Calculated properties

formula; case; method; remark; result
an isolated pair of neutral Ca and Co atoms; lowest electronic state found, classical scattering by the repulsive part of the potential, Ca striking Co at rest, by laboratory energy; scalar-relativistic r2SCAN; not checked against measurements; "nuclear stopping cross section (at 168 eV) 236 eV Å²; nuclear stopping cross section (at 504 eV) 437 eV Å²; nuclear stopping cross section (at 1680 eV) 798 eV Å²; nuclear stopping cross section (at 5040 eV) 1170 eV Å²"
boron–krypton neutral-atom pair in isolation; lowest-lying state found, classical elastic scattering, repulsive part of the interaction, Kr initially at rest, vs. B lab kinetic energy; scalar-relativistic r2SCAN; not checked against measurements; "nuclear stopping cross section (at 113 eV) 57.7 eV Å²; nuclear stopping cross section (at 339 eV) 90.1 eV Å²; nuclear stopping cross section (at 1129 eV) 130 eV Å²; nuclear stopping cross section (at 3387 eV) 157 eV Å²"
calcium–barium neutral-atom pair in isolation; lowest-lying state found, classical elastic scattering, repulsive part of the interaction, Ca initially at rest, vs. Ba lab kinetic energy; scalar-relativistic r2SCAN; "not checked against measurements; the basis may hold a barely bound electron too tightly"; "nuclear stopping cross section (at 4426 eV) 2290 eV Å²; nuclear stopping cross section (at 13279 eV) 3440 eV Å²"
an isolated pair of neutral He and La atoms; lowest electronic state found, classical scattering by the repulsive part of the potential, He striking La at rest, by laboratory energy; scalar-relativistic r2SCAN; not checked against measurements; "nuclear stopping cross section (at 103 eV) 11.0 eV Å²; nuclear stopping cross section (at 309 eV) 16.6 eV Å²; nuclear stopping cross section (at 1029 eV) 22.0 eV Å²; nuclear stopping cross section (at 3086 eV) 24.9 eV Å²"
antimony–platinum neutral-atom pair in isolation; lowest-lying state found, classical elastic scattering, repulsive part of the interaction, Sb initially at rest, vs. Pt lab kinetic energy; scalar-relativistic r2SCAN; not checked against measurements; "nuclear stopping cross section (at 260 eV) 700 eV Å²; nuclear stopping cross section (at 781 eV) 1400 eV Å²; nuclear stopping cross section (at 2602 eV) 2700 eV Å²; nuclear stopping cross section (at 7807 eV) 4560 eV Å²"
fluorine–iodine neutral-atom pair in isolation; lowest-lying state found, classical elastic scattering, repulsive part of the interaction, F initially at rest, vs. I lab kinetic energy; scalar-relativistic r2SCAN; not checked against measurements; "nuclear stopping cross section (at 768 eV) 564 eV Å²; nuclear stopping cross section (at 2304 eV) 1050 eV Å²; nuclear stopping cross section (at 7680 eV) 1700 eV Å²; nuclear stopping cross section (at 23039 eV) 2370 eV Å²"
niobium–lanthanum neutral-atom pair in isolation; lowest-lying state found, classical elastic scattering, repulsive part of the interaction, Nb initially at rest, vs. La lab kinetic energy; scalar-relativistic r2SCAN; not checked against measurements; "nuclear stopping cross section (at 250 eV) 641 eV Å²; nuclear stopping cross section (at 749 eV) 1250 eV Å²; nuclear stopping cross section (at 2495 eV) 2320 eV Å²; nuclear stopping cross section (at 7485 eV) 3760 eV Å²"
an isolated pair of neutral Mg and Te atoms; lowest electronic state found, classical scattering by the repulsive part of the potential, Mg striking Te at rest, by laboratory energy; scalar-relativistic r2SCAN; "not checked against measurements; the basis may hold a barely bound electron too tightly"; nuclear stopping cross section (at 3571 eV) 523 eV Å²
fluorine–potassium neutral-atom pair in isolation; lowest-lying state found, classical elastic scattering, repulsive part of the interaction, K initially at rest, vs. F lab kinetic energy; scalar-relativistic r2SCAN; not checked against measurements; "nuclear stopping cross section (at 149 eV) 145 eV Å²; nuclear stopping cross section (at 446 eV) 251 eV Å²; nuclear stopping cross section (at 1486 eV) 388 eV Å²; nuclear stopping cross section (at 4458 eV) 464 eV Å²"
arsenic–rubidium neutral-atom pair in isolation; lowest-lying state found, classical elastic scattering, repulsive part of the interaction, Rb initially at rest, vs. As lab kinetic energy; scalar-relativistic r2SCAN; not checked against measurements; "nuclear stopping cross section (at 188 eV) 422 eV Å²; nuclear stopping cross section (at 563 eV) 760 eV Å²; nuclear stopping cross section (at 1877 eV) 1350 eV Å²; nuclear stopping cross section (at 5630 eV) 2130 eV Å²"
an isolated pair of neutral Ni and Hg atoms; lowest electronic state found, classical scattering by the repulsive part of the potential, Hg striking Ni at rest, by laboratory energy; scalar-relativistic r2SCAN; not checked against measurements; "nuclear stopping cross section (at 442 eV) 712 eV Å²; nuclear stopping cross section (at 1325 eV) 1360 eV Å²; nuclear stopping cross section (at 4418 eV) 2560 eV Å²; nuclear stopping cross section (at 13253 eV) 4300 eV Å²"
aluminum–phosphorus neutral-atom pair in isolation; lowest-lying state found, classical elastic scattering, repulsive part of the interaction, P initially at rest, vs. Al lab kinetic energy; scalar-relativistic r2SCAN; not checked against measurements; "nuclear stopping cross section (at 187 eV) 254 eV Å²; nuclear stopping cross section (at 561 eV) 406 eV Å²; nuclear stopping cross section (at 1871 eV) 627 eV Å²; nuclear stopping cross section (at 5613 eV) 745 eV Å²"
an isolated pair of neutral Si and Sn atoms; lowest electronic state found, classical scattering by the repulsive part of the potential, Sn striking Si at rest, by laboratory energy; scalar-relativistic r2SCAN; not checked against measurements; "nuclear stopping cross section (at 523 eV) 624 eV Å²; nuclear stopping cross section (at 1568 eV) 1140 eV Å²; nuclear stopping cross section (at 5227 eV) 1980 eV Å²"
palladium–thallium neutral-atom pair in isolation; lowest-lying state found, classical elastic scattering, repulsive part of the interaction, Pd initially at rest, vs. Tl lab kinetic energy; scalar-relativistic r2SCAN; not checked against measurements; "nuclear stopping cross section (at 292 eV) 750 eV Å²; nuclear stopping cross section (at 876 eV) 1470 eV Å²; nuclear stopping cross section (at 2921 eV) 2820 eV Å²; nuclear stopping cross section (at 8762 eV) 4770 eV Å²"
manganese–bismuth neutral-atom pair in isolation; lowest-lying state found, classical elastic scattering, repulsive part of the interaction, Bi initially at rest, vs. Mn lab kinetic energy; scalar-relativistic r2SCAN; not checked against measurements; "nuclear stopping cross section (at 126 eV) 206 eV Å²; nuclear stopping cross section (at 379 eV) 385 eV Å²; nuclear stopping cross section (at 1263 eV) 699 eV Å²; nuclear stopping cross section (at 3789 eV) 1140 eV Å²"
an isolated pair of neutral Y and Mo atoms; lowest electronic state found, classical scattering by the repulsive part of the potential, Y striking Mo at rest, by laboratory energy; scalar-relativistic r2SCAN; not checked against measurements; "nuclear stopping cross section (at 193 eV) 446 eV Å²; nuclear stopping cross section (at 578 eV) 877 eV Å²; nuclear stopping cross section (at 1927 eV) 1630 eV Å²; nuclear stopping cross section (at 5780 eV) 2540 eV Å²"
carbon–sodium neutral-atom pair in isolation; lowest-lying state found, classical elastic scattering, repulsive part of the interaction, C initially at rest, vs. Na lab kinetic energy; scalar-relativistic r2SCAN; not checked against measurements; "nuclear stopping cross section (at 291 eV) 200 eV Å²; nuclear stopping cross section (at 874 eV) 305 eV Å²; nuclear stopping cross section (at 2914 eV) 412 eV Å²; nuclear stopping cross section (at 8742 eV) 416 eV Å²"
copper–cadmium neutral-atom pair in isolation; lowest-lying state found, classical elastic scattering, repulsive part of the interaction, Cd initially at rest, vs. Cu lab kinetic energy; scalar-relativistic r2SCAN; not checked against measurements; "nuclear stopping cross section (at 157 eV) 314 eV Å²; nuclear stopping cross section (at 470 eV) 594 eV Å²; nuclear stopping cross section (at 1565 eV) 1070 eV Å²; nuclear stopping cross section (at 4696 eV) 1720 eV Å²"
an isolated pair of neutral Ag and Ta atoms; lowest electronic state found, classical scattering by the repulsive part of the potential, Ta striking Ag at rest, by laboratory energy; scalar-relativistic r2SCAN; not checked against measurements; "nuclear stopping cross section (at 268 eV) 634 eV Å²; nuclear stopping cross section (at 803 eV) 1250 eV Å²; nuclear stopping cross section (at 2677 eV) 2470 eV Å²; nuclear stopping cross section (at 8032 eV) 4210 eV Å²"
manganese–bromine neutral-atom pair in isolation; lowest-lying state found, classical elastic scattering, repulsive part of the interaction, Mn initially at rest, vs. Br lab kinetic energy; scalar-relativistic r2SCAN; not checked against measurements; "nuclear stopping cross section (at 245 eV) 456 eV Å²; nuclear stopping cross section (at 736 eV) 846 eV Å²; nuclear stopping cross section (at 2454 eV) 1490 eV Å²; nuclear stopping cross section (at 7363 eV) 2220 eV Å²"
lithium–zirconium neutral-atom pair in isolation; lowest-lying state found, classical elastic scattering, repulsive part of the interaction, Li initially at rest, vs. Zr lab kinetic energy; scalar-relativistic r2SCAN; not checked against measurements; "nuclear stopping cross section (at 1414 eV) 381 eV Å²; nuclear stopping cross section (at 4243 eV) 576 eV Å²; nuclear stopping cross section (at 14145 eV) 806 eV Å²; nuclear stopping cross section (at 42434 eV) 889 eV Å²"
neon–phosphorus neutral-atom pair in isolation; lowest-lying state found, classical elastic scattering, repulsive part of the interaction, Ne initially at rest, vs. P lab kinetic energy; scalar-relativistic r2SCAN; not checked against measurements; "nuclear stopping cross section (at 253 eV) 267 eV Å²; nuclear stopping cross section (at 760 eV) 468 eV Å²; nuclear stopping cross section (at 2535 eV) 662 eV Å²; nuclear stopping cross section (at 7605 eV) 789 eV Å²"
lutetium–osmium neutral-atom pair in isolation; lowest-lying state found, classical elastic scattering, repulsive part of the interaction, Os initially at rest, vs. Lu lab kinetic energy; scalar-relativistic r2SCAN; not checked against measurements; "nuclear stopping cross section (at 192 eV) 471 eV Å²; nuclear stopping cross section (at 576 eV) 978 eV Å²; nuclear stopping cross section (at 1920 eV) 2010 eV Å²; nuclear stopping cross section (at 5759 eV) 3610 eV Å²"
iron–tungsten neutral-atom pair in isolation; lowest-lying state found, classical elastic scattering, repulsive part of the interaction, Fe initially at rest, vs. W lab kinetic energy; scalar-relativistic r2SCAN; not checked against measurements; "nuclear stopping cross section (at 429 eV) 588 eV Å²; nuclear stopping cross section (at 1288 eV) 1180 eV Å²; nuclear stopping cross section (at 4292 eV) 2350 eV Å²; nuclear stopping cross section (at 12876 eV) 3930 eV Å²"
lithium–boron neutral-atom pair in isolation; lowest-lying state found, classical elastic scattering, repulsive part of the interaction, B initially at rest, vs. Li lab kinetic energy; scalar-relativistic r2SCAN; not checked against measurements; "nuclear stopping cross section (at 164 eV) 56.7 eV Å²; nuclear stopping cross section (at 493 eV) 70.7 eV Å²; nuclear stopping cross section (at 1642 eV) 67.6 eV Å²; nuclear stopping cross section (at 4926 eV) 48.9 eV Å²"
krypton–lead neutral-atom pair in isolation; lowest-lying state found, classical elastic scattering, repulsive part of the interaction, Kr initially at rest, vs. Pb lab kinetic energy; scalar-relativistic r2SCAN; not checked against measurements; "nuclear stopping cross section (at 347 eV) 802 eV Å²; nuclear stopping cross section (at 1042 eV) 1510 eV Å²; nuclear stopping cross section (at 3473 eV) 2840 eV Å²; nuclear stopping cross section (at 10418 eV) 4630 eV Å²"
an isolated pair of neutral Li and Au atoms; lowest electronic state found, classical scattering by the repulsive part of the potential, Au striking Li at rest, by laboratory energy; scalar-relativistic r2SCAN; not checked against measurements; "nuclear stopping cross section (at 2938 eV) 426 eV Å²; nuclear stopping cross section (at 8814 eV) 692 eV Å²; nuclear stopping cross section (at 29381 eV) 1050 eV Å²; nuclear stopping cross section (at 88144 eV) 1330 eV Å²"
nitrogen–yttrium neutral-atom pair in isolation; lowest-lying state found, classical elastic scattering, repulsive part of the interaction, Y initially at rest, vs. N lab kinetic energy; scalar-relativistic r2SCAN; not checked against measurements; "nuclear stopping cross section (at 116 eV) 69.0 eV Å²; nuclear stopping cross section (at 347 eV) 125 eV Å²; nuclear stopping cross section (at 1158 eV) 197 eV Å²; nuclear stopping cross section (at 3473 eV) 259 eV Å²"
nickel–platinum neutral-atom pair in isolation; lowest-lying state found, classical elastic scattering, repulsive part of the interaction, Pt initially at rest, vs. Ni lab kinetic energy; scalar-relativistic r2SCAN; not checked against measurements; "nuclear stopping cross section (at 130 eV) 196 eV Å²; nuclear stopping cross section (at 390 eV) 385 eV Å²; nuclear stopping cross section (at 1301 eV) 743 eV Å²; nuclear stopping cross section (at 3903 eV) 1260 eV Å²"
neon–xenon neutral-atom pair in isolation; lowest-lying state found, classical elastic scattering, repulsive part of the interaction, Ne initially at rest, vs. Xe lab kinetic energy; scalar-relativistic r2SCAN; this method missed its lab check on noble gases' repulsion below 80 eV; "nuclear stopping cross section (at 751 eV) 627 eV Å²; nuclear stopping cross section (at 2252 eV) 1120 eV Å²; nuclear stopping cross section (at 7506 eV) 1840 eV Å²; nuclear stopping cross section (at 22519 eV) 2570 eV Å²"
an isolated pair of neutral N and Co atoms; lowest electronic state found, classical scattering by the repulsive part of the potential, Co striking N at rest, by laboratory energy; scalar-relativistic r2SCAN; not checked against measurements; "nuclear stopping cross section (at 521 eV) 296 eV Å²; nuclear stopping cross section (at 1562 eV) 532 eV Å²; nuclear stopping cross section (at 5207 eV) 887 eV Å²; nuclear stopping cross section (at 15622 eV) 1120 eV Å²"
an isolated pair of neutral Fe and Se atoms; lowest electronic state found, classical scattering by the repulsive part of the potential, Fe striking Se at rest, by laboratory energy; scalar-relativistic r2SCAN; not checked against measurements; "nuclear stopping cross section (at 171 eV) 304 eV Å²; nuclear stopping cross section (at 512 eV) 577 eV Å²; nuclear stopping cross section (at 1707 eV) 1030 eV Å²; nuclear stopping cross section (at 5121 eV) 1540 eV Å²"